Calculated properties

Within HISS, As_S in EuRbS2 in #166 (1 in 14) is found to have a total magnetization of the cell of 41 Bohr magnetons and a highest spin magnetic moment among all atomic sites of 6.095 Bohr magnetons.

As_O (4-fold site) in MgO3V in #63 (1 in 18) was studied in DFT-PBEsol, where its total magnetization of the cell equals 5 Bohr magnetons and its highest spin magnetic moment among all atomic sites equals 0.746 Bohr magnetons.

Within optB86b-vdW+U, As_O (site 1 of 5) in Ba2O6SnTi in #25 (1 in 24) is found to have a total magnetization of the cell of 1 Bohr magnetons and a highest spin magnetic moment among all atomic sites of 0.350 Bohr magnetons.

Vac_O^× in As2Ba2Mn2O in #12 (28-atom cell) was studied in DFT-r2SCAN, where its total magnetization of the cell equals 0.000 Bohr magnetons.

Within DFT-PBEsol, Mn_i^× in Br2H4MnO2 in #12 (36-atom cell) (remark: not the ground state) is found to have a total magnetization of the cell of 25 Bohr magnetons and a highest spin magnetic moment among all atomic sites of 4.189 Bohr magnetons.

Pb_Na in Cl6KNaOs in #149 (1 in 6) was studied in r2SCAN+rVV10, where its total magnetization of the cell equals 11 Bohr magnetons and its highest spin magnetic moment among all atomic sites equals 1.333 Bohr magnetons.

As_i^× in AsClSr2 in #166 (28-atom cell) was studied in DFT-PBEsol, where its total magnetization of the cell equals 1 Bohr magnetons and its highest spin magnetic moment among all atomic sites equals 0.172 Bohr magnetons.

Within TASK, Pd_Li in FeLa2LiO6 in #148 (1 in 4) (remark: not the ground state) is found to have a total magnetization of the cell of 15.01 Bohr magnetons and a highest spin magnetic moment among all atomic sites of 3.474 Bohr magnetons.

Within DFT-HSE06, As_Se in CeHSe in #194 (1 in 8) is found to have a total magnetization of the cell of 7 Bohr magnetons and a highest spin magnetic moment among all atomic sites of 0.839 Bohr magnetons.

Within DFT-r2SCAN, Vac_Os^× in H6Li4Os in #167 (44-atom cell) is found to have a total magnetization of the cell of 2 Bohr magnetons.

Co_S (site 1 of 3) in S3Zr in #11 (1 in 24) was studied in r2SCAN+rVV10, where its total magnetization of the cell equals 1 Bohr magnetons and its highest spin magnetic moment among all atomic sites equals 1.319 Bohr magnetons.

O_S (next to 1 Mn and 2 Nb) in a sheet of Mn2NbS6 (1 in 18) was studied in r2SCAN+rVV10 (remark: doubtful), where its total magnetization of the cell equals 15.02 Bohr magnetons.

Within BEEF-vdW, Br_Ir^× in Br6IrK2 in #12 (36-atom cell) (remark: doubtful) is found to have a total magnetization of the cell of 1.63 Bohr magnetons.

Within DFT-PBEsol, Cd_Li in EuGeLi2S4 in #121 (1 in 8) (remark: doubtful) is found to have a total magnetization of the cell of 27.76 Bohr magnetons and a highest spin magnetic moment among all atomic sites of 6.826 Bohr magnetons.

Cr_Ni in NiO6OsTl2 in #225 (1 in 4) was studied in r2SCAN+rVV10 (remark: not the ground state; doubtful), where its total magnetization of the cell equals 10 Bohr magnetons.

Ti_W (site 2 of 2) in MoS3SeW in #187 (1 in 6) was studied in PBEsol0 (remark: doubtful), where its total magnetization of the cell equals 0.500 Bohr magnetons and its highest spin magnetic moment among all atomic sites equals 0.145 Bohr magnetons.

N_O (site 1 of 3) in double perovskite HfLa2MgO6 (1 in 24) was studied in DFT-r2SCAN, where its total magnetization of the cell equals 1 Bohr magnetons and its highest spin magnetic moment among all atomic sites equals 0.691 Bohr magnetons.

Within TM, Cl substituting for C in Al4CO4 in Cmc21 (1 in 4) is found to have a total magnetization of the cell of 0.999 Bohr magnetons and a highest spin magnetic moment among all atomic sites of 0.088 Bohr magnetons.

Within mBJ, Pb_Na in BNaS2 in #167 (16.7% Pb) is found to have a total magnetization of the cell of 1 Bohr magnetons and a highest spin magnetic moment among all atomic sites of 0.178 Bohr magnetons.

Vac_Zn^× (site 3 of 5) in Mg3S5Te3Zn5 in #156 (48-atom cell) was studied in DFT-PBEsol (remark: doubtful: the moment doesn't fit the electron count, so bands are partly filled on this k-mesh), where its total magnetization of the cell equals 0.666 Bohr magnetons and its highest spin magnetic moment among all atomic sites equals 0.104 Bohr magnetons.

W_V in a sheet of PtSe4V (1 in 6) was studied in WC, where its total magnetization of the cell equals 4.924 Bohr magnetons and its highest spin magnetic moment among all atomic sites equals 1.303 Bohr magnetons.

Co substituting for C (site 1 of 2) in graphite (C) in P63/mmc (2.08% Co) was studied in r2SCANh (remark: doubtful), where its total magnetization of the cell equals 0.500 Bohr magnetons and its highest spin magnetic moment among all atomic sites equals 0.090 Bohr magnetons.

Within r2SCAN+rVV10, Bi substituting for Te (site 3 of 8) in W2MoVTe8 in P3m1 (1 in 24) is found to have a total magnetization of the cell of 4 Bohr magnetons and a highest spin magnetic moment among all atomic sites of 1.548 Bohr magnetons.

Ag_Ca (site 1 of 3) in breyite (CaO3Si) in #2 (1 in 6) was studied in AK13, where its total magnetization of the cell equals 1 Bohr magnetons and its highest spin magnetic moment among all atomic sites equals 0.490 Bohr magnetons.